First-principles data

Task: estimate the r2SCAN meta-GGA result for PdPt3Cu2Al2 [Fmm2].
Answer: heat of formation -0.71 eV/atom

Task: estimate the optPBE-vdW result for a TaRhCoZn(110) slab [F-43m, cubic] (6.4 Å thick layer).
Answer: density of states within about 0.2 eV of the Fermi energy 0.707 states/eV per atom and largest local spin magnetic moment μ_spin 0.000 Bohr magnetons

Task: estimate the SCAN+rVV10 result for a full-Heusler MnCu2In(110) slab (8.6 Å thick layer).
Answer: net spin moment 1.08 μB/atom

Q: What does r²SCAN+SOC give for a SrAuP(001) slab [P213, cubic] (13.1 Å thick layer) (remark: doubtful: it includes the strain energy of another functional's geometry)?
A: The surface energy σ is 0.79 J/m².

Task: estimate the GGA-PBEsol result for a neutral Pt-site vacancy (V_{Pt}) (14-fold site) in Ti5Pt3 [P-4m2, tetragonal] (supercell size: 32 atoms, chemical potential limit: Pt-rich).
Answer: energy of formation 3.91 eV

Task: estimate the r²SCAN+D3(BJ) result for the (100) surface of LuBiO3 [Pnma] (6.1 Å film).
Answer: VBM depth below vacuum 5.64 eV

Q: What does r²SCAN+rVV10 give for the (0001) surface of Cu3In2 [P-3m1] (10.8 Å film)?
A: The surface energy σ is 1.24 J/m².

Q: What does GGA-PBEsol give for a Sc2BiSe(11-20) slab [R3m, rhombohedral] (3.9 Å thick layer)?
A: The surface energy σ is 0.78 J/m².